Within r2SCAN+U, NaFe2Mo2O8(OH)·H2O [Cm] is found to have a Vzz(Na) of 1.00 ×10²¹ V/m², a Na-site field-gradient asymmetry parameter of 0.25, an absolute value of eQV_zz/h at the sodium nucleus of 2.52 MHz, a max. NQR freq. (Na) of 1.27 MHz, a Vzz(Fe) of 18.1 ×10²¹ V/m² and a Fe-site field-gradient asymmetry parameter of 0.16.
the lanthanum cadmium silicide La5CdSi2 [I4/mcm, no. 140] was studied in r2SCAN, where its Vzz(Cd) equals -0.63 ×10²¹ V/m², its Cd-site field-gradient asymmetry parameter equals 0.00, its Vzz(Si) equals 2.57 ×10²¹ V/m² and its Si-site field-gradient asymmetry parameter equals 0.19.